{"formula": "ScAl3(110) (Pm-3m)/NiAs(10-10) (P63/mmc) interface", "xc": "r2SCAN+rVV10", "ideal work of separation (W_sep) [J/m^2]": 2.31, "smallest cross-interface atomic separation [Å]": 2.47, "contact potential difference [eV]": -1.49}
{"formula": "Mg(0001) (P63/mmc)/SrHCl(001) (P4/nmm) interface", "xc": "r2SCAN+rVV10", "remark": "this method failed a lab check: work of separation", "ideal work of separation (W_sep) [J/m^2]": 0.197}
{"formula": "ScAl3(100) (Pm-3m)/RuO2(110) (P42/mnm) interface", "xc": "r2SCAN+rVV10", "ideal work of separation (W_sep) [J/m^2]": 3.85, "smallest cross-interface atomic separation [Å]": 1.85, "contact potential difference [eV]": -1.83}
{"formula": "Zr3O(10-11) (R-3c)/Nb(110) (Im-3m) interface", "xc": "r2SCAN+rVV10", "ideal work of separation (W_sep) [J/m^2]": 3.23, "smallest cross-interface atomic separation [Å]": 2.39, "contact potential difference [eV]": -1.46}
{"formula": "BaSiF6(11-20) (R-3m)/Al2O3(0001) (R-3c) interface", "xc": "r2SCAN+rVV10", "ideal work of separation (W_sep) [J/m^2]": 0.874, "smallest cross-interface atomic separation [Å]": 1.79, "interface dipole [eV]": 1.06}
{"formula": "GeSe(100) (Pnma)/Cu3AsS4(010) (Pmn21) interface", "xc": "r2SCAN+rVV10", "ideal work of separation (W_sep) [J/m^2]": 0.350, "smallest cross-interface atomic separation [Å]": 2.47, "interface dipole [eV]": -0.242}
{"formula": "HfPdSn(100) (F-43m)/SrZrO3(100) (Pm-3m) interface", "xc": "r2SCAN+rVV10", "ideal work of separation (W_sep) [J/m^2]": 1.62, "smallest cross-interface atomic separation [Å]": 2.11, "interface dipole [eV]": 2.26}
{"formula": "Fm-3m Ar(100) on P63mc InN(10-10)", "xc": "r2SCAN+rVV10", "ideal work of separation (W_sep) [J/m^2]": 0.180, "smallest cross-interface atomic separation [Å]": 3.59, "interface dipole [eV]": -0.331}